[RPBE] orthorhombic BiMg₅Pd₆ (Cmmm, no. 65), (010) surface plane: RPBE adsorption energy of H = -0.26 eV
[DFT-r2SCAN] rhombohedral FGdO (R3̄m, no. 166): net magnetization = 0.0 μB per atom
[DFT-HSE06] tetragonal Br₅MnRb₃ (I4/mcm, no. 140): computed bandgap = 4.8 eV
[the RPA on the rivals' mixture (on r2SCAN's orbitals)] Hf(CN2)2 (Pbcn): RPA energy with respect to decomposition products = 131 meV per atom
[DFT-r2SCAN] monoclinic Ba₅Ga₄Se₁₀ (C2, no. 5): ΔHf = -1.6 eV per atom
[r2SCAN+U] rhombohedral CCoO₃ (R3̄c, no. 167): ΔHf = -1.5 eV per atom [experiment: formation enthalpy -713 kJ/mol, or -1.478 eV/atom (298 K)]
[r2SCAN+rVV10] cubic O₈W₂Zr (P2₁3, no. 198): net magnetization = 0.0 μB per atom
[DFT-r2SCAN] monoclinic CuSe₂Y (P2₁/c, no. 14), (011) surface plane: surface formation energy = 0.5 J/m2